* triclinic S1 Se3 Zr2 in #2: rev-vdW-DF2 cell volume per atom 25.4 Å³ per atom
* tetragonal La1 Ni5 Sc4 in #123: r2SCAN meta-GGA cell volume per atom 16.7 Å³ per atom
* hexagonal K1 Sb1 Sr1 in #194: r2SCAN meta-GGA cell volume per atom 35.3 Å³ per atom
* hexagonal C2 In1 Si1 Ti4 in #187: r2SCAN meta-GGA cell volume per atom 13.9 Å³ per atom
* monoclinic Cs3 P1 S1 Se2 in #8: HSE06 hybrid DFT cell volume per atom 38.5 Å³ per atom
* rhombohedral Au2 Ca1 Mg1 in #166: PET-OMAD-S (machine-learned potential) cell volume per atom 21.2 Å³ per atom
* Eu2Zn3In in Cm: DFT (PBEsol) cell volume per atom 22.3 Å³ per atom
* tetragonal Au1 Cu1 In4 in #123: r2SCAN meta-GGA cell volume per atom 22.3 Å³ per atom
* tetragonal Fe1 Ga1 Ni6 in #123: DFT (PBEsol) cell volume per atom 10.8 Å³ per atom
* monoclinic Ag6 Cd1 Mg5 in #12: DFT (PBEsol) cell volume per atom 17.7 Å³ per atom
* tetragonal Ru4 V1 Zr5 in #123: SevenNet-0 (machine-learned potential) (remark: not the ground state) cell volume per atom 17.7 Å³ per atom
* tetragonal B1 Rh3 Sn1 in #127: DFT (PBEsol) cell volume per atom 13.7 Å³ per atom